TbFe₄Al₈ [No. 139], neutral hydrogen interstitial, calculated in a cell of 26 atoms by PBEsol+DMFT => largest lasting moment of a d shell in the paramagnet 1.038 μB, largest instantaneous moment of a d shell 1.925 μB
Nb4WAl [C2/m] by PBEsol+DMFT => largest lasting moment of a d shell in the paramagnet 0.138 μB, largest instantaneous moment of a d shell 1.742 μB, mass enhancement of the quasiparticles 1.105
cubic Ti₂C, boron substituting for carbon, doped with 25% boron by PBEsol+DMFT => largest lasting moment of a d shell in the paramagnet 0.079 μB, largest instantaneous moment of a d shell 1.570 μB
Ag₂MnCr₂S₆ [No. 12], (010)-oriented surface, 15.4-Å-thick slab by PBEsol+DMFT => largest lasting moment of a d shell in the paramagnet 3.274 μB, largest instantaneous moment of a d shell 3.485 μB
Cr₂MnZnF₈ [No. 12], neutral lithium interstitial, calculated in a cell of 24 atoms by PBEsol+DMFT (remark: not the ground state) => largest lasting moment of a d shell in the paramagnet 4.922 μB, largest instantaneous moment of a d shell 4.929 μB
A15 Ta₃Au, manganese substituting for tantalum, 1/24 substitution by PBEsol+DMFT => largest lasting moment of a d shell in the paramagnet 3.013 μB, largest instantaneous moment of a d shell 3.295 μB
SrCuW₂O₈ [No. 2], barium substituting for strontium, 1/4 substitution by PBEsol+DMFT => largest lasting moment of a d shell in the paramagnet 0.908 μB, largest instantaneous moment of a d shell 0.969 μB
Ru3Ir8 [C2/m] by PBEsol+DMFT => largest lasting moment of a d shell in the paramagnet 0.128 μB, largest instantaneous moment of a d shell 1.559 μB, mass enhancement of the quasiparticles 1.062
Zr₂Ti₂CrN₅ [No. 160], neutral titanium vacancy (site 1 of 2), calculated in a cell of 40 atoms by PBEsol+DMFT => largest lasting moment of a d shell in the paramagnet 2.559 μB, largest instantaneous moment of a d shell 2.865 μB
Fe7Rh [Im-3m], Co substituting for Rh, 1 in 4 by PBEsol+DMFT => largest lasting moment of a d shell in the paramagnet 2.110 μB, largest instantaneous moment of a d shell 2.505 μB
Ni₉Al₂Ge [No. 123], neutral germanium vacancy, calculated in a cell of 48 atoms by PBEsol+DMFT => largest lasting moment of a d shell in the paramagnet 0.196 μB, largest instantaneous moment of a d shell 1.017 μB
K₂MnCl₄Br₂ [No. 139], (101)-oriented surface, 11.3-Å-thick slab by PBEsol+DMFT => largest lasting moment of a d shell in the paramagnet 3.305 μB, largest instantaneous moment of a d shell 3.512 μB
TiSi₆C₇ [No. 44], germanium substituting for carbon (site 4 of 4), doped with 14.3% germanium by PBEsol+DMFT => largest lasting moment of a d shell in the paramagnet 0.057 μB, largest instantaneous moment of a d shell 1.543 μB
Y₃MnAl₃Si₂ [No. 189], scandium substituting for yttrium, 1/9 substitution by PBEsol+DMFT (remark: not the ground state) => largest lasting moment of a d shell in the paramagnet 2.335 μB, largest instantaneous moment of a d shell 2.796 μB
K₂NaCrH₆ [No. 225], (110)-oriented surface, 5.7-Å-thick slab by PBEsol+DMFT => largest lasting moment of a d shell in the paramagnet 3.319 μB, largest instantaneous moment of a d shell 3.494 μB
RuIr [No. 187] by PBEsol+DMFT => largest lasting moment of a d shell in the paramagnet 0.105 μB, largest instantaneous moment of a d shell 1.589 μB
MnS₂O₆F₂ [No. 147], neutral sulfur vacancy, calculated in a cell of 33 atoms by PBEsol+DMFT => largest lasting moment of a d shell in the paramagnet 3.312 μB, largest instantaneous moment of a d shell 3.489 μB
ScTiCo₂ [No. 123], (110)-oriented surface, 6.3-Å-thick slab by PBEsol+DMFT => largest lasting moment of a d shell in the paramagnet 0.254 μB, largest instantaneous moment of a d shell 1.643 μB, mass enhancement of the quasiparticles 1.372
Ti₂Co₇ [No. 69] by PBEsol+DMFT => largest lasting moment of a d shell in the paramagnet 0.538 μB, largest instantaneous moment of a d shell 1.615 μB, mass enhancement of the quasiparticles 1.747
Rh3Co5 [I-4m2] by PBEsol+DMFT => largest lasting moment of a d shell in the paramagnet 1.000 μB, largest instantaneous moment of a d shell 1.734 μB, mass enhancement of the quasiparticles 2.297
CoCrO₄ [No. 63] by PBEsol+DMFT => largest lasting moment of a d shell in the paramagnet 2.813 μB, largest instantaneous moment of a d shell 2.855 μB
ScRhGaAl₄ [No. 123] by PBEsol+DMFT => largest lasting moment of a d shell in the paramagnet 0.007 μB, largest instantaneous moment of a d shell 1.083 μB
ordered Zr₀.₅Ti₀.₅Zn₂ [No. 216], neutral zirconium vacancy, calculated in a cell of 24 atoms by PBEsol+DMFT => largest lasting moment of a d shell in the paramagnet 0.931 μB, largest instantaneous moment of a d shell 1.913 μB
NbW2CrN2 [P4mm] by PBEsol+DMFT => largest lasting moment of a d shell in the paramagnet 0.079 μB, largest instantaneous moment of a d shell 1.800 μB, mass enhancement of the quasiparticles 1.080